* GaIn3Te4 (11-20) surface (R-3m, rhombohedral), 10.7 Å thick: r2SCAN average distance from each atom to its closest neighbor 2.898 Å, slab thickness between the outermost nuclei 9.658 Å, separation of the closest pair of atoms 2.691 Å
* AgBaSi (001) surface (P213, cubic), 13.6 Å thick: r2SCAN average distance from each atom to its closest neighbor 2.755 Å, slab thickness between the outermost nuclei 12.46 Å, separation of the closest pair of atoms 2.408 Å
* MoWVGe6 (100) surface (Fmm2, orthorhombic), 4.6 Å thick: r2SCAN average distance from each atom to its closest neighbor 2.558 Å, slab thickness between the outermost nuclei 2.949 Å, separation of the closest pair of atoms 2.451 Å
* Y5Te, (110)-oriented slab, about 13 Å thick, with scandium in place of the outermost yttrium: PBEsol average distance from each atom to its closest neighbor 3.174 Å, distance between the outermost atomic planes 11.07 Å, nearest-neighbor distance between a substituted site and the rest of the film 2.920 Å
* GaIn4N5 (100) surface (Imm2, orthorhombic), 5.2 Å thick: HSE06 average distance from each atom to its closest neighbor 2.006 Å, slab thickness between the outermost nuclei 3.617 Å, separation of the closest pair of atoms 1.845 Å
* WTi2Si2, (101)-oriented slab, ~11 Å thick, indexed on the ordered crystal's axes, outermost Ti replaced by Nb: PBEsol average distance from each atom to its closest neighbor 2.458 Å, distance between the outermost atomic planes 10.02 Å, nearest-neighbor distance between a substituted site and the rest of the film 2.456 Å
* CaNiSb2 (P4/nmm), (100) surface, 4.3 Å film: r2SCAN average distance from each atom to its closest neighbor 2.663 Å, slab thickness between the outermost nuclei 3.314 Å, separation of the closest pair of atoms 2.469 Å
* ZnTi2O (001) surface (Cmcm, orthorhombic), 8.2 Å thick: r2SCAN average distance from each atom to its closest neighbor 2.177 Å, slab thickness between the outermost nuclei 6.797 Å, separation of the closest pair of atoms 2.061 Å